Computed values

HSE06 run on β-Ga2O3, vacancy-zinc pair (V(O)–Zn(Ga)), charge 0, spin 1/2, on the O site with 3 Ga at a mean 1.91 Å and the Ga site with 6 O at a mean 2.00 Å, about C1 symmetry, nucleus: O with 3 Ga at 1.85 to 1.91 Å, 3.47 Å from the atom with the most spin (remark: this charge is never the stable one) finished: ¹⁷O isotropic hyperfine coupling constant = -16.3 MHz, anisotropic part b of the ¹⁷O hyperfine interaction (A∥ = a_iso + 2b) = -1.98 MHz, ¹⁷O NQCC = 6.95 MHz, asymmetry parameter η = 0.19, site spin magnetisation (Voronoi-cell integration) = 0.018 electrons, s-projected spin magnetization within the atom's PAW sphere = 0.002 electrons
r2SCAN + one-dimensional multiphonon theory with HSE06 coupling run on cubic BAs, interstitial hydrogen, net spin 0 μB at charge +1 and 1 μB at charge 0 (remark: from an extrapolated curve; other routes probably dominate; such values missed their lab check badly, and real capture can be far faster) finished: direct NMP electron capture cross section, 300 K, charge state +1 = 3.3e-21 cm²